Computed values

With r2SCAN+rVV10, we obtain for a freestanding ZrO2 membrane with (111) faces and 5 cation layers, derived from the polar oIII polymorph (Pca2_1) (polar c axis, coverage of 4 HF per 46 Å² on each face) (remark: not checked against measurements) a mean bond length of F bound to 1 cation (at the polarization's positive face) of 1.98 Å, a mean Bader charge of F bound to 1 cation (at the polarization's positive face) of -0.74 e, a mean bond length of F bound to 2 cations (at the polarization's positive face) of 2.28 Å, a mean Bader charge of F bound to 2 cations (at the polarization's positive face) of -0.79 e, a mean bond length of F bound to 3 cations (at the polarization's positive face) of 2.29 Å and a mean Bader charge of F bound to 3 cations (at the polarization's positive face) of -0.82 e.
Calculations on a free-standing (100) film of 6 cation layers cut from polar orthorhombic (Pca21) HfO2 (polar axis c, with 2 HF taken up on each face per 25 Å² cell) with r2SCAN+rVV10 (remark: not checked against measurements) yield a mean bond length of F bound to 1 cation (at the surface) of 1.98 Å, a mean Bader charge of F bound to 1 cation (at the surface) of -0.74 e, a mean bond length of F bound to 2 cations (at the surface) of 2.12 Å, a mean Bader charge of F bound to 2 cations (at the surface) of -0.77 e, a mean bond length of O bound to 3 cations (at the surface) of 2.12 Å and a mean Bader charge of O bound to 3 cations (at the surface) of -1.33 e.
With r2SCAN+rVV10, we obtain for a free-standing (001) film of 2 cation layers cut from monoclinic (P21/c) Hf0.5Zr0.5O2 (Hf and Zr in alternate planes, with 2 × (O replaced by 2 F) on each face per 27 Å² cell) (remark: not checked against measurements) a mean bond length of F bound to 1 cation (at the face with the higher vacuum level) of 1.89 Å, a mean Bader charge of F bound to 1 cation (at the face with the higher vacuum level) of -0.66 e, a mean bond length of F bound to 2 cations (at the face with the higher vacuum level) of 2.09 Å, a mean Bader charge of F bound to 2 cations (at the face with the higher vacuum level) of -0.74 e, a mean bond length of O bound to 3 cations (at the face with the higher vacuum level) of 2.09 Å and a mean Bader charge of O bound to 3 cations (at the face with the higher vacuum level) of -1.29 e.